Task: estimate the DFT (LDA) result for Mn$_3$Ga [Pmm2, orthorhombic] (remark: doubtful: it includes the strain energy of another functional's geometry).
Answer: energy relative to the P63/mmc structure 106.8 meV/atom

Task: estimate the r2SCAN+D3(BJ) result for C$_{10}$H$_{18}$ [P2$_1$/c, monoclinic] (at 2 GPa).
Answer: computed band gap 6.79 eV